DFT results

β-Si3N4(0001) with 6.0 NH2 and 6.0 NH per nm², reaction N-H* + N-B(NH2)2* → (N)2B(NH2)* + NH3 (condensation; following N-H* + BCl3 → N-BCl2* + HCl and then N-BCl2* + NH3 → N-BCl(NH2)* + HCl and then N-BCl(NH2)* + NH3 → N-B(NH2)2* + HCl; the grafted B is bonded to one NH of the surface), 1.50 nm² cell; HSE06-D3(BJ)//r²SCAN+rVV10 with a ωB97M-V cluster correction (remark: not checked against measurements; a higher saddle may lie on the way; the saddle covers only part of the step); activation barrier 1.65 eV; reverse barrier (from the adsorbed products) 0.49 eV
α-cristobalite SiO2(101) surface with 4.9 single silanol groups/nm², reaction O-H* + AlH3(NEtMe2) → O-AlH2(NEtMe2)* + H2 (first ligand exchange), 1.63 nm² surface cell; RPBE//r²SCAN+rVV10 (remark: r2SCAN+rVV10 missed its lab check on barriers); activation barrier (from the adsorbed state) 0.66 eV; transition-state energy (relative to the separated reactants) 0.53 eV; reverse barrier (from the adsorbed products) 1.84 eV